DFT results

We ran r²SCAN on Hf hopping between interstitial positions in wurtzite beryllia (No. 186) (path: the lowest for long-range travel within one plane, charge +4) (remark: a rival form or path lies close; not checked against measurements) and found that its migration volume (positive if pressure raises the barrier) is 1.4 Å^3, its ∂Em/∂ε_biax in the (001) plane, tensile strain positive is 198 meV/%, its minimum strain derivative of the migration barrier over orientations, uniaxial stress along [100] (tensile strain positive) is -14 meV/% and its maximum strain derivative of the migration barrier over orientations, uniaxial stress along [100] (tensile strain positive) is 141 meV/%.
We ran HSE on Ca hopping between interstitial positions in cubic gallium(III) arsenide (path: the lowest for long-range travel, charge +2) (remark: the same calculation in r2SCAN missed its lab check) and found that its migration volume (positive if pressure raises the barrier) is 7.4 Å^3, its ∂Em/∂ε_biax in the (001) plane, tensile strain positive is -38 meV/%, its minimum strain derivative of the migration barrier over orientations, uniaxial stress along [110] (tensile strain positive) is -65 meV/% and its maximum strain derivative of the migration barrier over orientations, uniaxial stress along [110] (tensile strain positive) is 28 meV/%.
When Pd hopping between interstitial positions in CuAu-I ordered InGaAs₂ (No. 115) (an ordered alloy, path: the lowest for long-range travel within one plane, charge 0) is calculated with r²SCAN (remark: a rival form or path lies close; not checked against measurements), the migration volume (positive if pressure raises the barrier) is 4.4 Å^3, the ∂Em/∂ε_biax in the (001) plane, tensile strain positive is -13 meV/% and the dE_m/dε under uniaxial stress along tetragonal [100], ε > 0 tensile is -6 meV/%.
We ran r²SCAN on Be hopping between interstitial positions in sinoite (disilicon dinitride oxide) (path: the lowest for long-range travel along one line, charge +2) (remark: a rival form or path lies close; not checked against measurements) and found that its migration volume (positive if pressure raises the barrier) is -20.7 Å^3, its ∂Em/∂ε_biax in the (001) plane, tensile strain positive is 277 meV/% and its strain derivative of the migration barrier for uniaxial stress along [100] (tensile strain positive) is -8 meV/%.
When Zn hopping between interstitial positions in rhombohedral lanthanum aluminum oxide (path: the lowest for long-range travel, charge +2) is calculated with HSE (remark: rough, as the host's stress is far from linear; not checked against measurements), the migration volume (positive if pressure raises the barrier) is 3.5 Å^3, the ∂Em/∂ε_biax in the (001) plane, tensile strain positive is -228 meV/%, the minimum strain derivative of the migration barrier over orientations, uniaxial stress along [100] (tensile strain positive) is -330 meV/% and the maximum strain derivative of the migration barrier over orientations, uniaxial stress along [100] (tensile strain positive) is 90 meV/%.
We ran HSE on Ti hopping between interstitial positions in hafnium orthosilicate (HfSiO₄) (No. 141) (path: the lowest for long-range travel along one line, charge +4) (remark: depends on the cell's size; a rival form or path lies close; not checked against measurements) and found that its migration volume (positive if pressure raises the barrier) is 0.3 Å^3, its ∂Em/∂ε_biax in the (001) plane, tensile strain positive is -68 meV/%, its minimum strain derivative of the migration barrier over orientations, uniaxial stress along [100] (tensile strain positive) is -104 meV/% and its maximum strain derivative of the migration barrier over orientations, uniaxial stress along [100] (tensile strain positive) is 39 meV/%.
When C-vacancy-assisted migration of C-site Te in diamond (carbon) (path: the lowest for long-range travel, charge 0) is calculated with HSE (remark: depends on the cell's size; the same calculation in r2SCAN missed its lab check), the migration volume (positive if pressure raises the barrier) is 3.1 Å^3, the minimum ∂Em/∂ε_biax over orientations, (001) plane, tensile strain positive is -438 meV/%, the highest slope of migration energy vs. tensile biaxial strain in the (001) plane among hop orientations is 75 meV/%, the minimum strain derivative of the migration barrier over orientations, uniaxial stress along [110] (tensile strain positive) is -354 meV/% and the maximum strain derivative of the migration barrier over orientations, uniaxial stress along [110] (tensile strain positive) is 384 meV/%.
When Ti-vacancy-assisted migration of Ti-site Pd in α-titanium (No. 194) (path: the lowest for long-range travel within one plane) is calculated with GGA-PBEsol (remark: a rival form or path lies close; this method missed its lab check), the migration volume (positive if pressure raises the barrier) is 1.2 Å^3, the ∂Em/∂ε_biax in the (001) plane, tensile strain positive is -15 meV/%, the minimum strain derivative of the migration barrier over orientations, uniaxial stress along [100] (tensile strain positive) is -32 meV/% and the maximum strain derivative of the migration barrier over orientations, uniaxial stress along [100] (tensile strain positive) is 51 meV/%.
When Ca hopping between interstitial positions in anatase (titania) (path: the lowest for long-range travel, charge +2) is calculated with GGA-PBEsol (remark: a rival form or path lies close; not checked against measurements), the migration volume (positive if pressure raises the barrier) is 3.6 Å^3, the ∂Em/∂ε_biax in the (001) plane, tensile strain positive is -18 meV/%, the minimum strain derivative of the migration barrier over orientations, uniaxial stress along [100] (tensile strain positive) is -165 meV/% and the maximum strain derivative of the migration barrier over orientations, uniaxial stress along [100] (tensile strain positive) is 150 meV/%.
When Pd hopping between interstitial positions in θ-aluminium oxide (No. 12) (path: the lowest for long-range travel along one line, charge +2) is calculated with GGA-PBEsol (remark: a rival form or path lies close; not checked against measurements), the migration volume (positive if pressure raises the barrier) is 4.4 Å^3, the ∂Em/∂ε_biax in the (001) plane, tensile strain positive is -255 meV/% and the strain derivative of the migration barrier for uniaxial stress along [100] (tensile strain positive) is -84 meV/%.
When Ar hopping between interstitial positions in rock-salt magnesia (path: the lowest for long-range travel, charge 0) is calculated with HSE (remark: a rival form or path lies close; not checked against measurements), the migration volume (positive if pressure raises the barrier) is 1.2 Å^3, the minimum ∂Em/∂ε_biax over orientations, (001) plane, tensile strain positive is -403 meV/%, the highest slope of migration energy vs. tensile biaxial strain in the (001) plane among hop orientations is 175 meV/%, the minimum strain derivative of the migration barrier over orientations, uniaxial stress along [110] (tensile strain positive) is -234 meV/% and the maximum strain derivative of the migration barrier over orientations, uniaxial stress along [110] (tensile strain positive) is 83 meV/%.
We ran RPBE on Pt-vacancy-assisted migration of Pt-site Au in face-centered cubic platinum (path: the lowest for long-range travel) (remark: a rival form or path lies close; the same calculation in PBEsol missed its lab check) and found that its migration volume (positive if pressure raises the barrier) is 2.8 Å^3, its minimum ∂Em/∂ε_biax over orientations, (111) plane, tensile strain positive is -52 meV/%, its highest slope of migration energy vs. tensile biaxial strain in the (111) plane among hop orientations is -8 meV/%, its minimum strain derivative of the migration barrier over orientations, uniaxial stress along [100] (tensile strain positive) is -81 meV/% and its maximum strain derivative of the migration barrier over orientations, uniaxial stress along [100] (tensile strain positive) is 40 meV/%.